First-principles data

Formula & Space group & Case & Functional & Remark & Result \\
\hline
InP(110) slab, initially bare, with Cl surface coverage of 4.1 atoms per square nanometre & - & removal of one surface atom as InCl3(g), 1.47 nm^2 surface supercell & rev-vdW-DF2//r²SCAN+rVV10 & not checked against measurements; a rebuilt layer, which a real surface needn't reach; an upper bound & removal energy (at the easiest site found, with any ligands taken from the surface) 3.65 eV \\
gas-phase dissociative ionization e⁻ + GaH2(NEtMe) → GaH(NEtMe) + H⁺ + 2 e⁻ & - & - & PBE0-D3(BJ)//ωB97X-D3(BJ) & not checked against measurements & thermochemical threshold energy at 0 K 16.96 eV \\
beta-silicon nitride & P6₃/m, hexagonal & interstitial Al (Alᵢ) diffusion, path: the lowest for long-range travel along one line, charge +3 & HSE06 hybrid DFT & not checked against measurements & lowest principal value of the saddle's elastic dipole less the ground state's orientation average (positive if it expands the crystal) -0.7 eV; middle principal value of the saddle's elastic dipole less the ground state's orientation average (positive if it expands the crystal) 2.2 eV; highest principal value of the saddle's elastic dipole less the ground state's orientation average (positive if it expands the crystal) 2.2 eV \\
initially bare Si(100), with buckled dimers (p(2×2)), then modified (added Cl: 3.4 per nm²) & - & recoil ejection of SiCl from the surface, kick along the outward normal to the group SiCl as a whole, which has 3 Si-Si bonds to the surface and whose Si lies 1.94 Å below the highest atom, 1.18 nm² cell at 0 K, one trajectory after a recoil of 9.252 eV & r²SCAN molecular dynamics & - & greatest force pulling the SiCl back 4.61 eV/Å; rise of the SiCl at the greatest force 1.09 Å; angle of its flight from the normal (as the SiCl comes clear) 23 degrees; kinetic energy of its lateral motion (as the SiCl comes clear) 0.11 eV; kinetic energy of its rotation and vibration (as the SiCl comes clear) 0.54 eV; kinetic energy of the slab (as the SiCl comes clear) 0.98 eV \\
ordered Hf₀.₅Zr₀.₅O₂ & Pc, monoclinic & Al–vacancy defect pair (Al_Hf–V_O), polar orthorhombic phase, Hf and Zr in alternate (001) planes, charge +2, spin 1/2, on the O site with 2 Hf and 2 Zr at a mean 2.19 Å, about C1 symmetry, nucleus: Zr with 6 O at 2.01 to 2.23 Å, 3.22 Å from the atom with the most spin & r²SCAN on HSE06 geometries & - & quadrupole coupling eQVzz/h of ⁹¹Zr -63.1 MHz; net spin on the atom (in its Voronoi cell) -0.005 electrons \\
reaction MoCp(NH)* → MoCpN* + H* on Mo/N-terminated β-Mo2N(001) & - & - & r²SCAN+rVV10//rev-vdW-DF2 & this method puts whole depositions too far uphill & reaction energy (each species adsorbed separately) 0.49 eV \\
reaction Ru(acac)2(CO)2* → Ru(CH3C(O)CC(CH3)O)(acac)(CO)2* + H* on Ru/Si-terminated CsCl-type RuSi(110) & - & acac: acetylacetonate & harmonic transition-state theory on r²SCAN+rVV10//rev-vdW-DF2 & the same calculation in rev-vdW-DF2 missed its lab check on barriers & log10 of the forward rate constant in s⁻¹ (200 °C) 3.7; log10 of the forward rate constant in s⁻¹ (300 °C) 5.1; log10 of the forward rate constant in s⁻¹ (400 °C) 6.1; log10 of the backward rate constant in s⁻¹ (300 °C, per site at unit coverages) -4.0; log10 of the reaction probability per collision from the gas (300 °C) -5.5 \\
gaseous BeBr2 & - & name: beryllium dibromide & ωB97M-V//ωB97X-D3(BJ) & - & Be 2s share of the extra electron's orbital in the relaxed anion 52 %; Br 4p share of the extra electron's orbital in the relaxed anion 14 %; share of the extra electron's orbital in the relaxed anion that lies outside the free atoms' occupied shells 31 %; root-mean-square radius of the extra electron's orbital in the relaxed anion 2.3 Å \\
single F atom inserted into amorphous Ti₃₅Al₁₅N₅₀ & - & in one cell, at the highest saddle of the easiest endless path, with nearby atoms Ti 2.00, Al 2.27, N 2.28 Å away, without zero-point energy & r2SCAN meta-GGA & not checked against measurements; for H in metallic glasses such barriers are mostly above the measured ones; a learned potential made the glass & activation energy of permeation (per atom, from F2 gas) -2.32 eV \\
the reaction Ru(acac)* → Ru(CH3C(O)CHC(CH2)O)* + H* on Ru(0001) & - & acac: acetylacetonate & harmonic transition-state theory on r²SCAN+rVV10//rev-vdW-DF2 & the same calculation in rev-vdW-DF2 missed its lab check on barriers & log10 of the forward rate constant in s⁻¹ (200 °C) 12.4; log10 of the forward rate constant in s⁻¹ (300 °C) 12.2; log10 of the forward rate constant in s⁻¹ (400 °C) 12.1; log10 of the backward rate constant in s⁻¹ (300 °C, per site at unit coverages) 4.2 \\
quartz (silica) & P3₂21, trigonal & C–N defect pair (C_Si–N_O), charge 0, spin 1/2, about C1 symmetry, nucleus: Si with 4 O at 1.61 to 1.64 Å, 3.62 Å from the atom with the most spin & r²SCAN on HSE06 geometries & the isotropic part lacks core polarization & isotropic ²⁹Si hyperfine coupling a -2.20 MHz; axial ²⁹Si hyperfine coupling b (A∥ = a + 2b) -0.74 MHz \\
elementary step *TaBr → *Ta + *Br on the Al-terminated (110) surface of Al₃Ta & - & - & rev-vdW-DF2 & this method puts whole depositions too far uphill & reaction energy (each species adsorbed separately) 0.70 eV \\
amorphous HfO2 with 6.7 OH per nm² & - & tricarbonyl(trimethylenemethane)ruthenium adsorbed on a full inhibitor layer of acetic acid (bound by AcOH + OH* → C2H3O2* + H2O; 6.7 per nm²), 1.19 nm² cell & transition-state theory on r²SCAN+rVV10 & not checked against measurements; one patch of a glass that a learned potential made; with estimated vibrations & Arrhenius activation energy of molecular desorption (250 °C) 0.53 eV; log10 of the prefactor of molecular desorption in s⁻¹ (250 °C) 17.6; log10 of the rate constant of molecular desorption in s⁻¹ (150 °C) 11.3; log10 of the rate constant of molecular desorption in s⁻¹ (250 °C) 12.5 \\
HfO₂ in the tetragonal P42/nmc structure with Mg replacing 9.38% of the cations, charge-balanced by vacancies on 4.69% of the O sites & - & zero stress, one Hf₂₉Mg₃O₆₁ special quasirandom structure (SQS) & r2SCAN meta-GGA & the same calculation in r2SCAN+rVV10 missed its lab check; the tetragonal cell is distorted, and is tetragonal only on average; nearer to cubic than to tetragonal & mean static permittivity (at fixed strain) 28.0; lowest principal static permittivity (at fixed strain) 24.3; middle principal static permittivity (at fixed strain) 26.1; highest principal static permittivity (at fixed strain) 33.8 \\
MgO (magnesium oxide) & - & O-site S (S_O), charge 0, atom: Mg with 5 O at 1.97 to 2.15 Å and 1 S at 2.28 Å, 2.3 Å from the defect & r²SCAN ΔSCF & such values missed their lab check, which had only other elements; the frozen core may make Mg's shifts 10 to 20% too large & core-level Mg 2p binding-energy shift (relative to the perfect crystal) -0.13 eV; initial-state part of the Mg 2p shift (relative to the perfect crystal) 0.03 eV; final-state (screening) part of the Mg 2p shift (relative to the perfect crystal) -0.16 eV \\
reaction cyclo[CCCHCHCH]* → CCHCHCHC* on Mo(110) precovered with 10.7 O per nm² & - & cell cross-section 1.12 nm^2 & r²SCAN+rVV10//rev-vdW-DF2 & the same calculation in rev-vdW-DF2 missed its lab check on clean surfaces' barriers; the layer has a lower arrangement that the search missed; the barrier may be far too high, as the path may not begin at the reactant's lowest pose; the layer rearranges into a higher form than its reference, and a lower one may exist & activation barrier from the adsorbed reactant 1.09 eV; energy of the transition state less that on the clean surface, both relative to the gas 1.41 eV \\
gaseous HfOCl & - & name: chlorooxohafnium & ωB97M-V//ωB97X-D3(BJ) & not checked against measurements & vertical ionization energy 7.77 eV; adiabatic ionization energy 7.64 eV; vertical electron affinity 1.93 eV; adiabatic electron affinity 2.00 eV; anion vertical detachment energy 2.10 eV \\
the gas-phase dissociative electron attachment e⁻ + MoCp(NH2) → Mo(NH2) + Cp⁻ & - & - & CCSD(T)//ωB97X-D3(BJ) & not checked against measurements; a structure keeps a stray imaginary mode & thermochemical threshold energy at 0 K 2.23 eV \\
gaseous NbO2Cl & - & name: chlorodioxoniobium & B2GP-PLYP-D3(BJ)//ωB97X-D3(BJ) & not checked against measurements; spin-contaminated & vertical ionization energy 11.48 eV \\
amorphous In2O3 & - & O atom (bonded to 4 In; 3.61 Å from the defect) at an O vacancy (charge +2; the missing O was bonded to 3 In; nearest metals In at 2.1 Å, In at 2.1 Å, In at 2.3 Å, In at 3.5 Å and In at 3.6 Å) & LAK on r²SCAN geometries & such values missed their lab check; a learned potential made the glass; includes a lasting rearrangement of the glass; the sign means little, as η is near 1 & quadrupole coupling C_Q of ¹⁷O -2.09 MHz \\
O vacancy in a-InGaZnO₄ (quench rate 270 K/ps) & - & model 1 (168 atoms/cell), Fermi level at E_C, reservoir ½O₂ & HSE06 hybrid DFT & a learned potential made the glass; not checked against measurements; the highest saddle's energy is only estimated; corrected for the glass's own relaxation & lowest formation energy plus long-range migration barrier (charge +2) 3.90 eV \\
amorphous Al2O3 with 7.2 OH per nm² & - & reaction [C5H9O2]* + MoO2Cl2 → Cl* + [C5H9O2]MoO2Cl at a full inhibitor layer of pivalic acid (bound by tBuCOOH + OH* → C5H9O2* + H2O; 3.6 per nm²), less one molecule per cell,, 1.11 nm² cell & optB88-vdW//r²SCAN+rVV10 & not checked against measurements; one patch of a glass that a learned potential made; the slab has a lower form & reaction energy (from the separated reactants to the separated products) 1.37 eV \\
interstitial H near the interface of Al2O3 on As-terminated In0.5Ga0.5As(001) & - & 1.6 Å into the In0.5Ga0.5As from interface 2, the lower As-terminated (001) face of In0.5Ga0.5As against Al2O3, bonded to 1 As at charge +1, bonded to 1 As at charge -1, Fermi level at the VBM of In0.5Ga0.5As, against H2 molecules & HISS & one site in one model; not converged with the cell's size; not checked against measurements & formation energy (charge -1) 0.94 eV \\
Ge (germanium) & - & N–Sb defect pair (N_Ge–Sb_Ge), trigonal C_3v center with net charge 0, cell parameters taken from experiment & HSE06 hybrid DFT & - & mean distance from N to 3 Ge neighbours (for the defect's N, 64-site cell, one k-point) 1.941 Å \\
gas-phase dissociative ionization e⁻ + TaMe2 → TaMe + CH3⁺ + 2 e⁻ & - & - & PBE0-D3(BJ)//ωB97X-D3(BJ) & not checked against measurements & thermochemical threshold energy at 0 K 13.13 eV \\
gas-phase ion-pair formation e⁻ + Ge(OH)(OiPr) → Ge(OH)⁻ + OiPr⁺ (rearranged) + e⁻ & - & - & B2GP-PLYP-D3(BJ)//ωB97X-D3(BJ) & not checked against measurements & thermochemical threshold energy at 0 K 9.18 eV \\
isolated neutral Na–Y diatomic system & - & energetically lowest electronic state obtained & scalar-relativistic r²SCAN & - & highest occupied orbital energy (0.2 Å apart) -4.97 eV; highest occupied orbital energy (0.25 Å apart) -5.13 eV; highest occupied orbital energy (0.3 Å apart) -5.16 eV; highest occupied orbital energy (0.35 Å apart) -4.71 eV; highest occupied orbital energy (0.4 Å apart) -4.51 eV; highest occupied orbital energy (0.45 Å apart) -4.23 eV \\
lone Ru adatom on the Pt-alloyed Cu(100) surface, with Pt in 25% of top-layer sites & - & - & r²SCAN+rVV10 & the added element's arrangement is assumed & distance to the nearest Cu atom (at the easiest hop's saddle) 2.38 Å; height above the clean surface's outermost atom (at the easiest hop's saddle) 1.94 Å; Bader charge (at the easiest hop's saddle) 0.24 e; magnitude of its Hirshfeld spin moment (at the easiest hop's saddle) 2.79 μB \\
H atom transfer from adsorbed CH₃C to the Si-terminated CoSi₂(111) surface, leaving CH₂C* & - & - & harmonic transition-state theory on optB88-vdW//rev-vdW-DF2 & the same calculation in rev-vdW-DF2 missed its lab check on barriers & log10 of the forward rate constant in s⁻¹ (200 °C) 4.1; log10 of the forward rate constant in s⁻¹ (300 °C) 5.5; log10 of the forward rate constant in s⁻¹ (400 °C) 6.6; log10 of the backward rate constant in s⁻¹ (300 °C, per site at unit coverages) 5.2 \\
4H-SiC & P63mc & O on C's site next to a vacancy of Si, 4H polytype, charge +1, spin 3/2, on the hexagonal site of C and the quasi-cubic site of Si, about Cs symmetry, nucleus: C with 4 Si at 1.88 to 1.90 Å, 2.9 Å from the atom with the most spin, mean of 4 alike & HSE06 hybrid DFT & a state with opposed spins is lower; not HSE06's ground state & principal ¹³C hyperfine value (smallest in size) 5.31 MHz; principal ¹³C hyperfine value (middle in size) 5.42 MHz; principal ¹³C hyperfine value (largest in size) 10.2 MHz; core-polarization part of the isotropic ¹³C hyperfine coupling -1.54 MHz \\
the reaction CH2CH* → C2H2* + H* on Co(0001) & - & - & rev-vdW-DF2 & - & C-H distance in the transition state (breaking bond) 1.22 Å; magnitude of the transition state's imaginary frequency (rigid slab) 165 cm-1; net Bader charge on the adsorbate in the transition state -0.66 e; zero-point correction to the forward barrier -0.07 eV \\
gas-phase ion-pair formation e⁻ + SnH2(thf) → SnH(thf)⁺ + H⁻ + e⁻ & - & thf: tetrahydrofuran & CCSD(T)//ωB97X-D3(BJ) & not checked against measurements & thermochemical threshold energy at 0 K 7.78 eV \\